Computed values

DFT (PBE) run on TaNb6C7 in P-6m2 finished: computed Eg = 0.00 eV